Calculated properties

Formula & Symmetry & Method & Result \\
\hline
cesium sodium uranium chloride (Cs₂NaUCl₆) & Fm-3m & r2SCAN+U shifted to the HSE06 gap & long-wavelength limit of the optical refractive index n_∞ 1.69; optical dielectric constant 2.85; index of refraction at 589 nm 1.73; Abbe no. 18; optical absorption edge at 1 μm⁻¹ (direct transitions only) 3.08 eV; calculated E_onset − E_g 0.03 eV \\
V-Ru-Rh compound V₂RuRh₃ & P2/m & DFT-r2SCAN & mean atoms-in-molecules (AIM) charge on V 1.09 e; mean atoms-in-molecules (AIM) charge on Ru -0.09 e; mean atoms-in-molecules (AIM) charge on Rh -0.70 e \\
Sn2(BF4)F3 & Pnma & r2SCAN+rVV10 & hole effective mass along [010] 6.1 m₀; effective hole mass parallel to a 7.8 m₀; hole effective mass along the c axis 11 m₀ \\
Rb3TeO4F & P-43m & DFT-r2SCAN & atomic volume 23 A^3/atom \\
MgMnTe2 & P-4m2 & r2SCAN+rVV10 & magnitude of C_Q(Mn) 2.44 MHz; max. NQR freq. (Mn) 0.731 MHz; EFG V_zz (Te) -2.38 ×10²¹ V/m²; Te-site field-gradient asymmetry parameter 0.97 \\
Sr-Mg-Zn-In compound SrMgZnIn₂ & I4mm & DFT-r2SCAN & reflectance (λ = 450 nm) 62 %; reflectance (λ = 550 nm) 60 %; reflectance (λ = 633 nm) 58 %; reflectance (λ = 650 nm) 60 % \\
La-Y-Mg-Ir compound LaY₂Mg₃Ir₃ & Amm2 & DFT-r2SCAN & n(La 5d) per atom summed over filled states 2.5; barycentre of the filled part of the La 5d band referenced to the Fermi energy -2.63 eV; n(La 4f) per atom summed over filled states 0.2; barycentre of the filled part of the La 4f band referenced to the Fermi energy -1.90 eV; n(Y 4d) per atom summed over filled states 2.1; barycentre of the filled part of the Y 4d band referenced to the Fermi energy -2.54 eV \\
Ni-Cu compound NiCu₃ & R-3m & DFT-r2SCAN & plasma energy ħω_p 6.98 eV; √⟨v_F²⟩ 6.97 ×10⁵ m/s; λ × ρ_0 7.45 ×10⁻¹⁶ Ω m²; smallest intraband plasma frequency 6.50 eV; largest principal plasma frequency 7.20 eV; ρλ along the most favorable axis 6.78 ×10⁻¹⁶ Ω m² \\
plutonium platinum indium germanide (Pu₃PtIn₃Ge₂) & P-62m & DFT-r2SCAN & n(In 5s) per atom summed over filled states 0.9; barycentre of the filled part of the In 5s band referenced to the Fermi energy -6.25 eV; n(In 5p) per atom summed over filled states 1.9; barycentre of the filled part of the In 5p band referenced to the Fermi energy -3.39 eV; n(Ge 4s) per atom summed over filled states 1.2; barycentre of the filled part of the Ge 4s band referenced to the Fermi energy -8.73 eV \\
La6FeBi2 & Fm-3m & r2SCAN+rVV10 & Bader volume averaged over La sites 27.6 Å3; Bader volume averaged over Fe sites 19.0 Å3; Bader volume averaged over Bi sites 45.5 Å3 \\
AuYOS & P222₁ & DFT-r2SCAN & Bader volume averaged over Y sites 13.5 Å3; Bader volume averaged over Au sites 30.9 Å3; Bader volume averaged over O sites 14.2 Å3; Bader volume averaged over S sites 26.0 Å3 \\
magnesium ruthenium silicide (Mg₂RuSi) & P6₃/mmc & DFT-r2SCAN & minimum ruthenium–silicon bond distance d_min 2.39 Å; minimum magnesium–ruthenium bond distance d_min 2.83 Å \\
strontium niobium nickel arsenide (SrNbNiAs₂) & I-4m2 & DFT-r2SCAN & mean atoms-in-molecules (AIM) charge on Sr 1.45 e; mean atoms-in-molecules (AIM) charge on Nb 1.18 e; mean atoms-in-molecules (AIM) charge on Ni -0.18 e; mean atoms-in-molecules (AIM) charge on As -1.22 e \\
Mg3V2O8 & Cmce & DFT-r2SCAN & Bader volume averaged over Mg sites 4.6 Å3; Bader volume averaged over V sites 7.3 Å3; Bader volume averaged over O sites 14.3 Å3 \\
Cu5Sb2 & Ibam & DFT-r2SCAN & interband imaginary permittivity ε″ at 3 eV 15; interband imaginary permittivity ε″ at 5 eV 7.1 \\
Bi₂La₂OS₄F & P-4m2 & DFT-r2SCAN & σ_abs/V for a small spherical nanoparticle in water at λ = 400–700 nm 14 μm²/μm³; σ_abs/V for a small spherical nanoparticle in water at λ = 700–1350 nm 15 μm²/μm³ \\
Sc-Al-Sn compound Sc₈Al₂Sn & C2/m & DFT-r2SCAN & volume scaling exponent of the magnetic moment 0.12; bulk modulus of elasticity 68.1 GPa \\
potassium thallium barium fluoride (KTlBaF₆) & P-31c & DFT-r2SCAN & atomic volume 20 A^3/atom \\
Ba-Pt-Ag compound Ba₅Pt₂Ag & I4/mcm & DFT-r2SCAN & 5d-projected local density of states at the Fermi level per eV per barium atom 0.70; 5d-projected local density of states at the Fermi level per eV per platinum atom 0.10; 4d-projected local density of states at the Fermi level per eV per silver atom 0.025 \\
AcTl₃As₂O₆ & P-3m1 & r2SCAN shifted to the HSE06 gap & optical absorption edge at 1 μm⁻¹ (direct transitions only) 3.77 eV; calculated E_onset − E_g 0.11 eV; optical absorption edge at 10 μm⁻¹ (direct transitions only) 4.15 eV; linear absorption coefficient (direct transitions, 589 nm) 0.00 per μm; limiting efficiency of a 0.5-micrometre-thick solar cell based on the direct absorption spectrum 0.4 % \\
TiAl & Pnma & DFT-r2SCAN & reflectance (λ = 450 nm) 54 %; reflectance (λ = 550 nm) 54 %; reflectance (λ = 633 nm) 52 %; reflectance (λ = 650 nm) 53 % \\
K₂AtBr & R-3m & r2SCAN+rVV10 & energy separation ΔE to the next valence band 0.00 eV \\
Sc-Co compound Sc₂Co₇ & C2/m & DFT-r2SCAN & formation enthalpy -0.1 eV/atom \\
TlNpWO6 & Cm & r2SCAN+U & ΔE_hull 67 meV per atom; crystal density 7.47 g/cm^3 \\